{"compound": "TlInI2", "system": "nanosheet", "method": "DFT-PBEsol", "remark": "doubtful: it includes the strain energy of another functional's geometry", "mixing energy relative to isostructural InI and TlI sheets [meV per atom]": 0.833}